First-principles data

crystal, space group, theory, phonon contribution to the Helmholtz free energy (T = 50 K) [meV per atom], phonon contribution to the Helmholtz free energy (T = 100 K) [meV per atom], phonon contribution to the Helmholtz free energy (T = 200 K) [meV per atom], phonon contribution to the Helmholtz free energy (T = 298 K) [meV per atom], phonon contribution to the Helmholtz free energy (T = 600 K) [meV per atom], phonon contribution to the Helmholtz free energy (T = 1000 K) [meV per atom]
hexagonal ordered ZrBr1.5Cl1.5, "P-62m, No. 189", r2SCAN+rVV10, 27, 21, -3, -38, -188, -446
Ni3Ti-type TiPt3, -, r2SCAN, 25, 21, -1, -35, -181, -434
orthorhombic Fe4O3F5, "Cmcm, No. 63", r2SCAN+U, 58, 57, 47, 30, -62, -240
Pb3ZrTi2O9, Cm, r2SCAN, 55, 51, 37, 15, -93, -292
orthorhombic K2CuNbS4, "Fddd, No. 70", r2SCAN+rVV10, 34, 29, 8, -23, -161, -403
orthorhombic Ce2MnN3, "Immm, No. 71", r2SCAN, 55, 53, 43, 24, -72, -257
double perovskite Sr2CuWO6, -, r2SCAN, 58, 56, 44, 23, -76, -265
trigonal ZnMnTeO6, "P-31c, No. 163", r2SCAN+U, 76, 74, 67, 54, -22, -177
monoclinic FeV2O6, "C2/m, No. 12", r2SCAN+U, 74, 73, 64, 49, -33, -195
monoclinic Sr2FeTaO6, "P21/c, No. 14", r2SCAN+U, 58, 56, 44, 25, -73, -259
monoclinic TmP5, "P21/m, No. 11", r2SCAN, 50, 48, 36, 14, -90, -286
BaMn2FeSi2O9, C2, r2SCAN+U, 76, 75, 66, 50, -33, -196
Ba2AuScO6, Fm-3m, r2SCAN, 56, 54, 42, 22, -77, -265
monoclinic GaSi3C3N, "Pm, No. 6", r2SCAN, 104, 104, 100, 92, 40, -79
(H3O)(HF)3F, P-1, r2SCAN+rVV10, 185, 183, 174, 160, 94, -34
tetragonal ZrSnTe, "P4/nmm, No. 129", r2SCAN, 24, 20, -3, -36, -184, -440
orthorhombic Sr2Pd2Al, "Fdd2, No. 43", r2SCAN, 22, 16, -11, -48, -208, -479
rhombohedral MnSnTe2, "R-3m, No. 166", r2SCAN+rVV10, 16, 8, -23, -67, -244, -538
FeTeS, Pmn21, r2SCAN, 43, 41, 29, 8, -100, -300
orthorhombic NH4LiBeF4, "Pna21, No. 33", r2SCAN, 167, 166, 158, 145, 77, -57
rhombohedral Cs2Rb2ZnBi2, "R-3m, No. 166", r2SCAN+rVV10, 8, -6, -50, -106, -322, -669
Sn(SeO3)2, P21/c, r2SCAN, 69, 66, 55, 36, -57, -234
trigonal Ca3Sb2, "P-3m1, No. 164", r2SCAN+rVV10, 23, 18, -7, -43, -197, -461
cubic SrCu3Mn4O12, "Im-3, No. 204", r2SCAN+U, 70, 69, 63, 50, -27, -183